Within MACE-MPA-0 (machine-learned potential), Ge2SbPTe6 [Pm] (remark: doubtful: it includes the strain energy of another functional's geometry) is found to have an energy of mixing from GeSbTe3 and GePTe3 in the P21/m structure of 16.57 meV/atom.